First-principles data

| Compound | Space group | System | Theory | Remark | Surface energy [J/m2] |
|---|---|---|---|---|---|
| HfGeI6 | #146 | (11-26) facet | DFT-r2SCAN | - | 0.09 |
| Zn2GaTaN4 | #82 | (110) facet | DFT-r2SCAN | may be polar | 2.11 |
| Mg2TiO3 | #194 | (20-21) facet | DFT-r2SCAN | may be polar | 1.61 |
| CsAgSe | #194 | (10-11) facet | r2SCAN+rVV10 | perhaps lowered by a distortion | 0.43 |
| Co17Al15 | #123 | (210) facet | DFT-r2SCAN | - | 2.56 |
| Hf3SnO8 | P2 | (021) surface | DFT-r2SCAN | - | 1.61 |
| Li2MgTa2Nb2O8 | #10 | (001) facet | DFT-r2SCAN | may be polar | 1.89 |
| OF | #5 | (20-1) facet | r2SCAN+rVV10 | - | 0.09 |
| SrHgZn4 | #187 | (20-21) facet | DFT-r2SCAN | - | 0.80 |
| Ca3Hf5N8 | #166 | (01-12) facet | DFT-r2SCAN | - | 1.23 |
| ScAlO3 | P63cm | (21-30) surface | DFT-r2SCAN | - | 1.42 |
| AgO | #13 | (001) facet | DFT-r2SCAN | - | 0.71 |
| TlVCl6 | #15 | (11-2) facet | r2SCAN+rVV10 | - | 0.23 |
| CrRh3 | #194 | (20-21) facet | DFT-r2SCAN | - | 2.41 |
| Ni5PdS4 | #5 | (11-1) facet, without spin polarization | DFT-r2SCAN | - | 0.73 |
| CdInGaSnN4 | #7 | (010) facet | r2SCAN+rVV10 | - | 1.69 |
| KBaBiNbO6 | #216 | (100) facet | DFT-r2SCAN | - | 0.69 |
| Fe2F9 | #155 | (0001) facet | r2SCAN+U | - | 0.25 |
| VO2F | Cc | (100) surface | DFT-r2SCAN | may be polar | 0.43 |
| Zr2TaB6 | #191 | (0001) facet | DFT-r2SCAN | - | 3.31 |
| MoB4 | #194 | (10-10) facet | DFT-r2SCAN | - | 2.87 |
| La3Cu3Bi4 | #220 | (310) facet | DFT-r2SCAN | may be polar | 0.94 |
| Na2SbBr5 | #5 | (001) facet | r2SCAN+rVV10 | - | 0.14 |
| HgBeTe2 | #122 | (114) facet | DFT-r2SCAN | - | 0.36 |
| ScMnNi2 | #123 | (211) facet | DFT-r2SCAN | - | 1.70 |
| Si4C4O | #164 | (01-11) facet | DFT-r2SCAN | may be polar | 2.74 |
| Zn4SbAsI2 | #121 | (001) facet | r2SCAN+rVV10 | may be polar | 0.79 |
| Ge2SeS | #26 | (001) facet | DFT-r2SCAN | - | 0.11 |
| ScSbTe3 | #15 | (010) facet | r2SCAN+rVV10 | - | 0.32 |
| HfTa2ReOsB2 | #38 | (113) facet | DFT-r2SCAN | - | 3.28 |
| La2MgO4 | #55 | (101) facet | DFT-r2SCAN | - | 0.76 |
| Ge5P12Se5 | P21/m | (101) surface | r2SCAN+rVV10 | may be polar | 0.21 |